crystal	symmetry	case	method	result
CaZnP (calcium zinc phosphide)	C2/m	under uniaxial strain of +1% in the [010] direction	HSE12s	lowest optical-branch frequency at the BZ center (negative for an imaginary mode) 124.0 cm-1
D1a WNi4	-	under uniaxial strain of -1.2% in the [110] direction	GGA-PBEsol	lowest optical-branch frequency at the BZ center (negative for an imaginary mode) 182.3 cm-1
La2Zr2O5Te2	I4/mmm	at 6 GPa	r2SCAN meta-GGA	lowest optical-branch frequency at the BZ center (negative for an imaginary mode) 47.92 cm-1
LaYGa2	P4/mmm	-	GGA-PBEsol	lowest optical-branch frequency at the BZ center (negative for an imaginary mode) 83.32 cm-1; phonon-limited in-plane resistivity ρ_ab at 300 K 31.32 μΩ cm; c-axis ρ_e-ph at 300 K 53.47 μΩ cm; λ_ep 0.380; conduction-electron mean free path at 300 K 6.684 nm
Ta-Ru-Pt compound TaRu2Pt	I-4m2	-	HSE06 hybrid DFT	lowest optical-branch frequency at the BZ center (negative for an imaginary mode) 132.5 cm-1
C16 Zr2Ni	-	-	r2SCAN meta-GGA	lowest optical-branch frequency at the BZ center (negative for an imaginary mode) 122.8 cm-1
Rh-Pt-Cu compound RhPt2Cu	Pmmm	-	HSE06 hybrid DFT	lowest optical-branch frequency at the BZ center (negative for an imaginary mode) 63.66 cm-1
Cd2BiSbO6	R-3	-	GGA-PBEsol	lowest optical-branch frequency at the BZ center (negative for an imaginary mode) 71.61 cm-1; ⟨ε_∞⟩ 5.741; zero-frequency electronic refractive index (directional average) 2.396; extraordinary minus ordinary refractive index -0.158